Calculated properties

silicon-rich amorphous SiN:H network in which H makes up 13% of the atoms (Si<sub>52</sub>N<sub>56</sub>H<sub>16</sub> cell), reaction Si-N + H2O → Si-OH + H-N of one molecule with one Si-N bond, at one 1.81 Å bond picked for a low product, with the attacked Si bonded to 1 H, 2 N and 1 Si, and the leaving N to 3 Si at angles of 107° and 133° to the bond by transition-state theory on r2SCAN+rVV10 (remark: not checked against measurements; the glass is a bond-switching model; includes a lasting rearrangement of the glass; no tunnelling or back reaction) => log10 of the reaction rate per bond in s⁻¹ at 400 °C, in equilibrium with the gas at 1 bar 0.7, log10 of the reaction rate per bond in s⁻¹ at 900 °C, in equilibrium with the gas at 1 bar 2.7
amorphous InGaZnO4 of low density (5.24 g/cm³), In atom (bonded to 6 O; 3.47 Å from the defect) at an O vacancy holding one H (charge +1; as H on metal; the missing O was bonded to 1 Ga and 2 Zn; nearest metals Ga at 1.9 Å, Zn at 2.1 Å, Zn at 2.2 Å, Zn at 3.0 Å and Ga at 3.0 Å) by r²SCAN (remark: not checked against measurements; a learned potential made the glass; includes a lasting rearrangement of the glass; without the cell's charged background, about 0.2 eV higher per unit of positive charge; with the core hole its sign may differ) => initial-state In 1s core-level shift (CLS) from the mean In binding energy in the defect-free film 0.18 eV, ΔE<sub>B</sub>(In 1s, initial state) with respect to the same site in the defect-free cell 0.08 eV
TaN (P-6m2), free-standing 0.73 nm thick (11-20) film, 5 atomic layers, 300 K, current along [1-100] by PBEsol on rescaled r2SCAN geometries (remark: not checked against measurements; functionals differ widely on its moments) => conductance per unit width in the ballistic limit (Fermi energy shifted by -0.2 eV) 2.14 G₀/nm, conductance per unit width in the ballistic limit (Fermi energy shifted by -0.1 eV) 3.01 G₀/nm, conductance per unit width in the ballistic limit (Fermi energy shifted by +0.1 eV) 1.88 G₀/nm, conductance per unit width in the ballistic limit (Fermi energy shifted by +0.2 eV) 2.82 G₀/nm
the reaction SiCl* + H* → HCl* + Si* on Si-terminated tetragonal MoSi2(112) precovered with 14.5 O per nm², 1.24 nm² cell by rev-vdW-DF2 (remark: the layer has a lower arrangement that the search missed; the barrier may be too high, as the path starts above the reactants' lowest state; the surface itself rearranges; the layer rearranges into a higher form than its reference, and a lower one may exist; may include a further rebuilding of the surface) => stretched Si-Cl bond length in the TS geometry (bond breaking) 2.53 Å, d(Cl–H) at the transition state for the incipient bond 1.55 Å, magnitude of the TS imaginary frequency with the slab atoms held fixed 770 1/cm, q<sub>Bader</sub>(ads) at the TS 0.00 e, ZPE(TS) − ZPE(reactant state) -0.12 eV
the gas-phase reaction BH2(tBu) → BH3 + Me2C=CH2 by transition-state theory on PBE0-D3(BJ) (remark: not checked against measurements; the saddle lies below the separated products) => common logarithm of the unimolecular rate coefficient in the high-pressure limit (s⁻¹), 200 °C 3.8, common logarithm of the unimolecular rate coefficient in the high-pressure limit (s⁻¹), 300 °C 6.2, common logarithm of the unimolecular rate coefficient in the high-pressure limit (s⁻¹), 400 °C 7.7
hydroxylated bixbyite In<sub>2</sub>O<sub>3</sub>(111) surface with 3.4 bridging OH/nm², band of the rock of CH3 bonded to Si (the highest in wavenumber of 3 such; 3 modes per cell) at the reacting site after the step O-H* + SiMe3(NMe2) → O-SiMe3* + HNMe2, 1.8 nm² supercell by rev-vdW-DF2 (remark: not checked against measurements; the product may have lower forms) => IR intensity per cell with the field normal to the surface 9.5 km/mol
monoclinic Ga<sub>2</sub>O<sub>3</sub>, Mg interstitial by DD-RSH-CAM (remark: a further charge may be stable; a lower state may be missing; this method missed its lab check) => most positive stable charge 2 e, minimum stable charge state 0.00 e
a single Ru adatom on Ta(110) with Ru in a quarter of its top layer by r2SCAN+rVV10 (remark: not checked against measurements; the added element's arrangement is assumed) => E<sub>a</sub> for hopping along the fast-diffusion direction 0.794 eV, surface exchange barrier 0.748 eV
[MoO<sub>2</sub>F<sub>4</sub>]3- in aqueous media, spin-1/2, in a distorted octahedral environment by B3LYP-D4/C-PCM with no outer waters => highest normal-mode frequency (harmonic) 851 1/cm
clean anatase TiO<sub>2</sub>(101) with adsorbed CF<sub>3</sub>COOH, non-dissociative adsorption, θ = 0.86 nm⁻² by rev-vdW-DF2//r2SCAN+rVV10 (remark: not checked against measurements) => adsorbate binding energy E<sub>b</sub> (more negative = stronger binding) -1.11 eV
amorphous La2Si2O7, reaction La-O + H2O → La-OH + H-O of one molecule with one La-O bond, at one 2.64 Å bond picked as typical, with the attacked La bonded to 8 O, and the leaving O to 1 Si and 3 La at angles of 94°, 98° and 113° to the bond by r2SCAN+rVV10 (remark: a learned potential made the glass; other bonds change too) => zero-point contribution to the precursor-state energy (referenced to the gas-phase molecule and pristine glass) 0.13 eV
Si(001)-(2×1):H surface, band of the Si-H stretch of SiH2 bonded to two Si (the higher in wavenumber of 2 such; one mode per cell) at the reacting site before the step H* + H* → H2(g) (with both atoms from the first of two neighbouring top atoms that aren't dimerised (SiH-H and GeH-H); each site atom also has an outer H), 2.4 nm² supercell by GGA-PBEsol (remark: not checked against measurements) => IR intensity per cell with the field normal to the surface 6.3 km/mol